Calculated properties

orthorhombic HfCuTlS$_{3}$ (Cmcm, No. 63), point defect Ta$_{Hf}$, site fraction 1/6 by r2SCAN -> lattice constant a 3.671 Å, lattice constant b 14.31 Å, c-axis lattice parameter 9.720 Å, average of the 6 shortest interatomic distances from the doping site 2.519 Å, relative change in mean atomic volume -0.877 %
FeCo2Pt, (100) film, about 7 Å thick, with Ru for the outermost Fe by v2-sregTM -> net magnetization 1.55 μB/atom